Calculated properties

| crystal | space group | case | method | result |
|---|---|---|---|---|
| ZrSiS0.25Se0.75 | P4/nmm | random alloy | r²SCAN | mixing enthalpy 6.3 meV per atom; ΔH_mix/[x(1 − x)] 0.100 eV per shared site; D_calc 5.63 g/cm^3; volume in excess of the Vegard's law prediction -0.2 % |
| Co1−xRhx (x = 0.254) | Fm-3m | substitutionally disordered alloy | r²SCAN | mixing enthalpy 25.1 meV per atom; ΔH_mix/[x(1 − x)] 0.132 eV per shared site; net spin magnetic moment per atom 1.67 Bohr magnetons per atom; D_calc 9.84 g/cm^3; volume in excess of the Vegard's law prediction 2.6 % |
| ZrTe0.75S2.25 | P21/m | substitutionally disordered alloy | r2SCAN+rVV10 | mixing enthalpy 47.2 meV per atom; ΔH_mix/[x(1 − x)] 0.336 eV per shared site; D_calc 4.51 g/cm^3; volume in excess of the Vegard's law prediction 4.1 % |
| InxLa1−xP (x = 0.927) | F-43m | substitutionally disordered alloy | r2SCAN+rVV10 | mixing enthalpy 26.1 meV per atom; ΔH_mix/[x(1 − x)] 0.773 eV per shared site; D_calc 4.72 g/cm^3; volume in excess of the Vegard's law prediction -0.9 % |